formula, case, theory, remark, 0/-1 trap level above the valence band edge of 4H-SiC [eV], -1/-2 trap level above the valence band edge of 4H-SiC [eV]
"C substituting for Si near the SiO2/4H-SiC interfaces on the (0001) and (000-1) faces, model 3", "interface 1 between SiO2 and the Si face, (0001), of 4H-SiC, site 0.8 Å into the 4H-SiC, bonded to 3 C and 1 O", HISS, one site in one model; the same calculation in HSE06 missed its lab check, 2.85, 3.55